With rev-vdW-DF2, we obtain for CH₂OH on acac-precovered Ru(101̄5) (1.8 acac/nm²) (1.69 nm² cell, acac: acetylacetonate) (remark: this method missed its lab check on clean surfaces; the clean surface's cell may differ in width) a shift in adsorption energy vs. the clean surface (positive if weaker) of -0.18 eV.
With RPBE//rev-vdW-DF2, we obtain for H2O adsorbed on Mo(321) precovered with 1.2 PhEt per nm² (1.67 nm² cell, PhEt: ethylbenzene) (remark: the same calculation in rev-vdW-DF2 missed its lab check on clean surfaces; the clean surface's cell may differ in width) a shift in adsorption energy vs. the clean surface (positive if weaker) of 0.11 eV.